| Crystal | Space group | Case | Functional | Remark | Result |
|---|---|---|---|---|---|
| isolated Ru adatom on Ru(0001) with in-surface Mn at a concentration of 1/4 ML | - | - | transition-state theory on r2SCAN+rVV10 with PBEsol's prefactor | not checked against measurements; the added element's arrangement is assumed | rate per path of hopping in the easiest direction (25 °C) 0.0023 s⁻¹; rate per path of hopping in the easiest direction (100 °C) 2.6 s⁻¹; rate per path of hopping in the easiest direction (250 °C) 7800 s⁻¹; rate per path of hopping in the easiest direction (400 °C) 670000 s⁻¹ |
| 3C-SiC | F-43m, no. 216 | substitutional germanium on the carbon site, electrically neutral | HSE06 (partly with r2SCAN force constants) + T-matrix | not checked against measurements | resonant phonon-scattering frequency 5.2 THz |
| wurtzite AlN | - | carbon interstitial, +2 charge state, 1 × 10²⁰ defects per cm³, at 300 K within the relaxation time approximation, excluding scattering by free carriers | HSE06 (partly with r2SCAN force constants) + T-matrix and Boltzmann transport | the same calculation in r2SCAN missed its lab check on dopants that give free carriers; the defect's scattering is probably a little low; from a small supercell, whose images affect the defect strongly; rough, as a distortion around the defect is nearly unstable | phonon frequency (below which 50% of the heat is carried) 4.9 THz; phonon mean free path (below which 50% of the heat is carried) 62 nm |
| first transition state in the aqueous cleavage of the Si-N bond of SiH-NH at a corner of the cage Si4(NH)6, whose other corners bear H (a cluster model of silicon nitride) by HF | - | 3 further explicit waters, etchant at 1 mol/L, associative path; at this point: Si-F forms | B3LYP-D4/C-PCM | - | Si-N distance (bond to the leaving group) 1.891 Å; magnitude of the imaginary frequency 132 cm-1; Si-F distance (forming bond) 2.272 Å; angle between the forming bond and the bond to the leaving group 77 degrees |
| amorphous CaMgSi2O6 | - | reaction Mg-O + H2O → Mg-OH + H-O of one molecule with one Mg-O bond, at one 1.91 Å bond picked as typical, with the attacked Mg bonded to 4 O, and the leaving O to 1 Si, 1 Mg and 1 Ca at angles of 98° and 142° to the bond | r2SCAN+rVV10 | a learned potential made the glass | calculated gap of the cell at Γ (before the molecule comes) 4.73 eV; calculated gap of the cell at Γ (with the molecule beside it, before it reacts) 4.81 eV |
| Ta2N | P-3m1 | randomly placed B atoms on N sites, 3.0 per 100 lattice sites, or 9% of the N sites | r2SCAN on PBEsol geometries | - | density of states at the Fermi level 0.37 states/(eV atom) |
| added Ga atom in a-Si2N2O | - | averaged over cells with only the lowest-energy site of each counted | DD-PBE0 on r2SCAN geometries | not checked against measurements; a learned potential made the glass; the guest binds to a flaw of the glass in some cells | transition level above valence band (+3/+1) 1.17 eV |
| reaction Me-amd* → CH3NC(CH3)NCH2* + H* on Ir(111) | - | Me-amd: N,N'-dimethylacetamidinate | harmonic transition-state theory on RPBE//rev-vdW-DF2 | - | log10 of the forward rate constant in s⁻¹ (200 °C) 4.4; log10 of the forward rate constant in s⁻¹ (300 °C) 5.9; log10 of the forward rate constant in s⁻¹ (400 °C) 7.0; log10 of the backward rate constant in s⁻¹ (300 °C, per site at unit coverages) 3.9 |
| aqueous reaction Si(NH2)3-NHSiH3 + HF + H3PO4 (Si–N cleavage, silicon nitride cluster model) | - | 1 M pre-complexed etchant, +3 explicit H2O, associative route | ωB97M-V/SMD//B3LYP-D4 | this method missed its lab check | Gibbs energy of the reactant complex relative to the separated reactants (25 °C) -12.0 kJ/mol; Gibbs energy of the first intermediate relative to the separated reactants (adduct, 25 °C) -81.9 kJ/mol; Gibbs energy of the second intermediate relative to the separated reactants (adduct, 25 °C) -70.8 kJ/mol; Gibbs energy of the third transition state relative to the separated reactants (Si-O forms, 25 °C) -50.8 kJ/mol; Gibbs energy of the third intermediate relative to the separated reactants (adduct, 25 °C) -90.3 kJ/mol; Gibbs energy of the fourth intermediate relative to the separated reactants (adduct, 25 °C) -129.1 kJ/mol |
| W(CO)6 adsorbed on bare TiN(100) | - | coverage 0.86 per nm², intact | r2SCAN+rVV10 | - | deformation energy of the surface 0.92 eV; deformation energy of the adsorbate 2.01 eV; interaction energy of the deformed adsorbate and surface -4.63 eV; nonlocal dispersion term of the adsorption energy -0.74 eV |
| gas-phase dissociative ionization e⁻ + MgEtCl → MgCl⁺ + C2H5 + 2 e⁻ | - | - | ωB97M-V//ωB97X-D3(BJ) | not checked against measurements | thermochemical threshold energy at 0 K 10.11 eV |
| orthorhombic NiSi | Pnma, no. 62 | boron trapped by the silicon vacancy | r2SCAN+rVV10 on rescaled r2SCAN geometries | not checked against measurements | log10 of the vacancies per host atom needed to trap half of the B (100 °C) -35.3; log10 of the vacancies per host atom needed to trap half of the B (400 °C) -19.9; log10 of the vacancies per host atom needed to trap half of the B (800 °C) -12.8 |
| AB-type thermal ALD process for Mo on Mo(110) (A = Mo((CH3)3CN)2(N(CH3)2)2, B = CH3CH2OH) | - | doses: 10 Pa for 2 s then 100 Pa for 10 s, with 5 s purges | a mean-field microkinetic model on r2SCAN+rVV10//rev-vdW-DF2 (worse than guessing on published processes) | this model missed its lab check; the model has no sink for the precursor's carbon, so any that stays limits growth; saturation is unsure, as dense layers rebuild the surface; no growth of Mo, with solid C favoured; that may be false, as this functional puts deposition too far uphill | net Mo growth per cycle (100 °C) 0.00 atoms/nm²; net Mo growth per cycle (200 °C) 0.00 atoms/nm²; net Mo growth per cycle (300 °C) 0.00 atoms/nm²; net Mo growth per cycle (400 °C) 0.00 atoms/nm² |
| amorphous indium gallium zinc oxide with an atomic ratio of In:Ga:Zn = 4:2:3 | - | O atom (bonded to 2 In and 1 Ga at 1.87 to 2.16 Å), melt-quench model no. 6, without defects | r2SCAN with semicore states | such values missed their lab check; a learned potential made the glass | quadrupole coupling C_Q of ¹⁷O 4.58 MHz |
| gaseous AlClBr2 | - | name: dibromochloroaluminium | ωB97X-D3(BJ) | - | harmonic wavenumber (mode 1 of 6 in ascending order) 98 cm-1; harmonic wavenumber (mode 2 of 6 in ascending order) 118 cm-1; harmonic wavenumber (mode 3 of 6 in ascending order) 185 cm-1; harmonic wavenumber (mode 4 of 6 in ascending order) 285 cm-1; harmonic wavenumber (mode 5 of 6 in ascending order) 530 cm-1; harmonic wavenumber (mode 6 of 6 in ascending order) 607 cm-1 |
| a-SiO2 slab carrying 1.4 free OH per nm² of surface | - | etch step (*O)3Si(OH) + HF(g) + HF(g) → (*O)2SiF(OH) + *OH + HF(g) (HF breaking the Si-O back bond, with a second HF as the proton's relay), reaction site: Si, initial bonds to O: 1.62, 1.63, 1.65 and 1.66 Å, bond broken: 1.66 Å, cell area: 1.45 nm² | HSE06-D3(BJ)//r2SCAN+rVV10 | r2SCAN+rVV10 missed its lab check on barriers; a higher saddle may lie on the way; one patch of a glass that a learned potential made; one site of one small amorphous model; the surface is metastable, as it has a lower form | transition-state energy (relative to the separated reactants) -0.22 eV; reverse barrier (from the adsorbed products) 2.25 eV |
| oxygen vacancy with 2 incorporated hydrogen atoms near the interface of amorphous HfO2 on amorphous InGaZn4O7 | - | 1.8 Å into the a-InGaZn4O7 from interface 1 | TASK | one site in one model; one charge is only metastable; the glass itself may hold the carrier; its depth differs with its charge; the same calculation in HSE06 missed its lab check | transition level above valence band of amorphous InGaZn4O7 (+2/+1) 3.18 eV; transition level above valence band of amorphous InGaZn4O7 (+2/0) 2.57 eV |
| amorphous InZnO_x (In/Zn = 1/3) | - | H atom (neighbours Zn at 1.70 Å (which has 3 O), In at 2.03 Å (5 O); nearest O at 2.49 and 2.59 Å; H at 1.84 Å) at an O vacancy holding two H (charge +1; as two H on metals; the missing O was bonded to 2 In and 2 Zn; nearest metals Zn at 1.8 Å, Zn at 2.4 Å, In at 2.5 Å, In at 2.6 Å and Zn at 2.7 Å) | LAK on r2SCAN geometries | a learned potential made the glass; the structure isn't a minimum in HSE06; this form is never the stable one in HSE06 | net s spin on the atom (in its PAW sphere) 0.130 electrons |
| amorphous Al2O3 surface bearing 7.2 OH groups per nm² | - | reaction [C2F3O2]* + MoO2Cl2 → Cl* + [C2F3O2]MoO2Cl* at a full inhibitor layer of CF3COOH (bound by CF3COOH + OH* → C2O2F3* + H2O; 3.6 per nm²), cell footprint 1.11 nm² | HSE06-D3(BJ)//r2SCAN+rVV10 | not checked against measurements; one patch of a glass that a learned potential made; the slab has a lower form | transition-state energy (relative to the separated reactants) 0.76 eV; activation barrier (from the adsorbed state) 1.46 eV |
| bare rutile TiO2(110) | - | etch step ClF3(g) → ClF2 (on 1 O) + F (on 1 Ti) (ClF3 breaking its Cl-F bond), 1.15 nm² cell | r2SCAN+rVV10 | not checked against measurements; sensitive to the slab's thickness | adsorption energy before reaction (negative if bound) -0.92 eV; reaction energy (from the separated reactants to the product) -1.84 eV |
| low-density non-crystalline InGaZnO4 (mass density 5.24 g/cm³) | - | hydroxyl's O at interstitial H (charge +1) | LAK on r2SCAN geometries | such values missed their lab check; a learned potential made the glass; some sites aren't minima in HSE06; some sites include a lasting rearrangement of the glass | size of the quadrupole coupling C_Q of ¹⁷O (mean over the 6 sites where it's bonded to 2 In and 1 Zn) 5.95 MHz; size of the quadrupole coupling C_Q of ¹⁷O (mean over the 3 sites where it's bonded to 1 In and 1 Ga) 6.44 MHz; size of the quadrupole coupling C_Q of ¹⁷O (mean over the 3 sites where it's bonded to 1 In, 1 Ga and 1 Zn) 6.11 MHz; size of the quadrupole coupling C_Q of ¹⁷O (mean over the 3 sites where it's bonded to 1 In and 2 Zn) 6.50 MHz |
| pair of neutral Si and Os atoms in vacuum | - | lowest-energy state found, ratio of the interatomic potential to the unscreened nuclear repulsion | scalar-relativistic r2SCAN | not checked against measurements | screening function (0.6 Å apart) 0.0325; screening function (0.7 Å apart) 0.0223; screening function (0.8 Å apart) 0.0157 |
| bare monoclinic ZrO2(-111) | - | F atom (bonded to C, and to Zr of the surface) of intact adsorbed hexafluoroacetylacetone (enol), coverage 0.75 per nm² | r2SCAN+rVV10 | at best metastable, as a reacted form is lower | bond length F-C 1.42 Å; bond length F-Zr (to the surface) 2.47 Å; height above the adsorbate-free surface's top heavy atom 1.1 Å |
| gas-phase dissociation SnHMe → SnH + CH3 | - | - | r2SCAN-D4//ωB97X-D3(BJ) | not checked against measurements | bond dissociation energy at 0 K 2.11 eV |
| Ir(CH2CHCH2)2(ads) → Ir(CH2CHCH2)(ads) + CH2CHCH2(ads) on IrSi(011) with Si termination, axes b < a < c | - | - | rev-vdW-DF2 | the barrier may be too low, as DFT didn't follow the whole path | Ir-C distance in the transition state (breaking bond) 2.81 Å; magnitude of the transition state's imaginary frequency (rigid slab) 64 cm-1; net Bader charge on the adsorbate in the transition state -0.75 e; zero-point correction to the forward barrier -0.04 eV |
| reaction Ni(CH2CHCH2)Cp(g) + 2 SiH3N(CH3)2(g) → NiSi2(s) + 2 CH3NCH2(g) + 4 C2H2(g) + 5 H2(g) | - | - | rev-vdW-DF2 | this method missed its lab check, putting depositions too far uphill | electronic reaction energy 9.74 eV; reaction free energy with each gas at 1 bar (200 °C) 3.51 eV; reaction free energy with each gas at 1 bar (300 °C) 2.42 eV; reaction free energy with each gas at 1 bar (400 °C) 1.31 eV |
| interstitial O2 molecule in a-InGaO with In:Ga = 2:1 | - | averaged over sites bordering voids | HISS | a learned potential made the glass; not checked against measurements, and a related check on crystals missed | effective correlation energy U 0.58 eV |
| monoclinic HfO2 | P2_1/c, no. 14 | substitutional arsenic on the hafnium site, spin magnetic moments of 0 and 1 μB in charge states +1 and 0, respectively | DFT-HSE06 | one charge is never the lowest (negative U) | transition level above valence band (+1/0) 2.82 eV; transition level below conduction band (+1/0) 2.90 eV |
| the gas-phase reaction Nb(OiPr)5 → NbH(OiPr)4 + Me2CO | - | - | transition-state theory on PBE0-D3(BJ) | not checked against measurements; the saddle lies below the separated products | log10 of the high-pressure rate constant in s⁻¹ (200 °C) -4.8; log10 of the high-pressure rate constant in s⁻¹ (300 °C) -1.7; log10 of the high-pressure rate constant in s⁻¹ (400 °C) 0.5 |
| Cu at the Σ5 (210)[001] symmetric tilt grain boundary in fcc Rh | - | Rh-site substitution, solute areal density 3.1 nm⁻² | DFT-r2SCAN | - | shortest Cu-Rh distance 2.35 Å; Bader charge of the Cu solute 0.20 e; expansion normal to the boundary, relative to the clean one -0.09 Å |
| gas-phase dissociation nPrCHO → CH2CHO + C2H5 | - | parent molecule: butanal | PBE0-D3(BJ)//ωB97X-D3(BJ) | not checked against measurements | bond dissociation energy at 0 K 3.32 eV |
| gas-phase reaction IrCp(CO)2 → IrCp(CO) + CO | - | - | a collision-limit estimate on ωB97M-V//PBE0-D3(BJ) | not checked against measurements; a ground state's spin is unsure | log10 of an upper bound on the high-pressure rate constant in s⁻¹ (200 °C) -11.3; log10 of an upper bound on the high-pressure rate constant in s⁻¹ (300 °C) -6.1; log10 of an upper bound on the high-pressure rate constant in s⁻¹ (400 °C) -2.4 |